AgBS2 (R3) | HSEsol | theoretical Eg^dir: 3.20 eV | density: 2.89 g/cm³ | decomposition energy (negative if stable): 41 meV atom⁻¹
CrNa2O3 (C2/m) | r2SCAN+U | theoretical Eg^dir: 0.85 eV
Cs8Te3 (Pm-3m) | GGA-PBE | theoretical Eg^dir: 0.44 eV
Ni2In-type BaF2 | HSE | theoretical Eg^dir: 8.21 eV | density: 5.64 g/cm³ | decomposition energy (negative if stable): 134 meV atom⁻¹ [measured: BaF2 (CaF2 type, Fm-3m): density = 4.9 g/cm³ (powder, 300 K, X-ray diffraction); BaF2 (fluorite, Fm-3m): smallest direct gap = 11.0 eV (single crystal, Γ15-Γ1 interband transition, above exciton peak, reflection spectra)]